AlCdGaSSeTe2 in P1 was studied in DFT-HSE06 (remark: doubtful: it includes the strain energy of another functional's geometry), where its E_mix (ref. CdGaAlSSe3 and CdGaAlSTe3, both P1) equals 5.344 meV/atom.